Computed values

Within TPSS, a neutral Mg vacancy defect (next to 8 Mg) in D03 Mg3Y (Fm-3m) (32-atom cell, Y-rich) (remark: doubtful: it includes the strain energy of another functional's geometry) is found to have a formation energy of 1.8 eV.
The (110) surface of LiCdBO3 (P-1) (4.4 Å film) was studied in HSE06 hybrid DFT, where its ionization energy equals 6.4 eV.
Within r2SCAN+rVV10, a neutral Fe vacancy defect in cubic FeCo7 (Fm-3m) (32-atom cell, Fe-rich) is found to have a formation energy of 2.1 eV.
A Te-for-Se substitution (site 1 of 3) in a sheet of GaSe (1 in 18) was studied in HSE06 hybrid DFT, where its substitution energy equals 0.5 eV.
Within HSE03, orthorhombic LiY (Cmmm) (remark: doubtful: the cell and its end members may not have kept one structure) is found to have an energy of mixing from Li and Y in the P63/mmc structure of 122.7 meV/atom.
Within HSE06 hybrid DFT, a hexagonal MgIn2As2(11-20) slab (P6_3/mmc) (8.1 Å film) is found to have a computed smallest direct gap of 0.460 eV.
Within HSE06 hybrid DFT, a tetragonal SrRhGa(100) slab (P4/nmm) (13.1 Å film) is found to have a computed band gap of 0.0 eV.
Within r2SCAN meta-GGA, trigonal PdNi2 (P-3m1) is found to have a magnetic moment of 0.6 μB per atom.